- amorphous Ti0.87La0.13O1.935: r2SCAN with HSE06's shift (remark: a learned potential made the glass) theoretical band gap energy by the Tauc method 4.17 eV, refractive index at a wavelength of 633 nm 2.321
- amorphous Si35Te65: r2SCAN+rVV10 (remark: a learned potential made the glass) dens. 4.367 g/cm^3, E-modulus 17.9 GPa, mean coordination number ⟨r⟩ 2.71, bond length averaged over all bonds 2.535 Å, energy of formation 0.0230 eV/atom
- amorphous As17P8Se75: r2SCAN+rVV10 (remark: a learned potential made the glass) dens. 4.228 g/cm^3, E-modulus 14.8 GPa, mean coordination number ⟨r⟩ 2.27, bond length averaged over all bonds 2.373 Å, energy of formation 0.0186 eV/atom
- amorphous Al0.55Ta0.34Si0.11O1.895: r2SCAN+rVV10 (remark: a learned potential made the glass) dens. 5.024 g/cm^3, E-modulus 113 GPa, cation coordination number (mean) 4.82, bond length averaged over all bonds 1.847 Å, energy of formation -3.10 eV/atom
- amorphous Si0.87P0.13O2.065: r2SCAN+rVV10 (remark: a learned potential made the glass) dens. 2.222 g/cm^3, E-modulus 61.3 GPa, cation coordination number (mean) 4.03, bond length averaged over all bonds 1.612 Å, energy of formation -2.86 eV/atom
- amorphous Sb60As5Se35: r2SCAN+rVV10 (remark: a learned potential made the glass) dens. 5.717 g/cm^3, E-modulus 27.7 GPa, mean coordination number ⟨r⟩ 2.85, bond length averaged over all bonds 2.762 Å, energy of formation -0.0418 eV/atom
- amorphous Y0.41Zr0.38Hf0.21O1.795: DFT (r2SCAN) (remark: a learned potential made the glass) static dielectric constant 20.4
- amorphous In0.52Zn0.25Zr0.13Sn0.1O1.49: DFT (r2SCAN) (remark: a learned potential made the glass) static dielectric constant 16.8
- amorphous B0.7N0.3 (ρ = 3.190 g/cm³): r2SCAN+rVV10 (remark: a learned potential made the glass) E-modulus 633 GPa, mean coordination number ⟨r⟩ 4.72, bond length averaged over all bonds 1.640 Å, energy of formation -0.329 eV/atom, calculated pressure 27 GPa
- amorphous Hf0.7La0.16Al0.14O1.85: r2SCAN with HSE06's shift (remark: a learned potential made the glass) theoretical band gap energy by the Tauc method 5.63 eV, refractive index at a wavelength of 633 nm 2.029
- amorphous Ga8Ge12Sb14Te66: r2SCAN+rVV10 (remark: a learned potential made the glass) dens. 5.614 g/cm^3, E-modulus 24.0 GPa, mean coordination number ⟨r⟩ 2.80, bond length averaged over all bonds 2.771 Å, energy of formation -0.0337 eV/atom
- amorphous Zr36Ti27Hf22Y15 oxide: DFT (r2SCAN) (remark: a learned potential made the glass) static dielectric constant 22.5
- amorphous Al0.62Hf0.26Ti0.12O1.69: r2SCAN+rVV10 (remark: a learned potential made the glass) dens. 5.369 g/cm^3, E-modulus 157 GPa, cation coordination number (mean) 5.26, bond length averaged over all bonds 1.924 Å, energy of formation -3.38 eV/atom
- amorphous Sn64In29Mg7 oxide: r2SCAN with HSE06's shift (remark: a learned potential made the glass) refractive index at a wavelength of 633 nm 2.079
- amorphous As36S19Sb28Se17: r2SCAN with HSE06's shift (remark: a learned potential made the glass; this method failed a lab check: Tauc gap, between like materials) theoretical band gap energy by the Tauc method 1.05 eV
- amorphous Ge30Te55Se15: r2SCAN with HSE06's shift (remark: a learned potential made the glass; this method failed a lab check: Tauc gap, between like materials) theoretical band gap energy by the Tauc method 0.722 eV